silanol-terminated SiO2 (α-cristobalite, (101) face) with 4.9 single ≡Si–OH sites per nm², O atom (in C2H7HfO3; bonded to H and Hf; accepting an H bond from O) of the adsorbed product of the step O-Hf(OMe)3* + H2O → O-Hf(OH)(OMe)2* + MeOH (earlier: Hf(OMe)4 monomer binds at O-H and loses OMe as MeOH), coverage 0.61 per nm² by r²SCAN on r²SCAN+rVV10 geometries (remark: the product may have lower forms) => initial-state Bader charge of O (no core hole) -1.33 e, net Bader charge of the core-ionized oxygen atom, core-hole charge included -0.78 e, adsorbate's uptake of Bader electrons in response to core ionisation (overstates the charge transfer) 0.15